r2SCAN meta-GGA run on melt-quenched amorphous InGaZnO₄ (quench rate 270 K/ps), O atom (bonded to 2 In and 1 Ga; 3.14 Å from the defect) at an O vacancy (charge 0; the missing O was bonded to 2 In and 2 Zn; nearest metals Zn at 1.5 Å, Zn at 1.9 Å, In at 1.9 Å, In at 2.4 Å and Ga at 3.5 Å) (remark: not checked against measurements; a learned potential made the glass; with the core hole its sign may differ) finished: initial-state O 1s binding-energy shift (relative to its element's mean in the defect-free film) = -0.68 eV, initial-state O 1s binding-energy shift (relative to the same atom without the defect) = 0.13 eV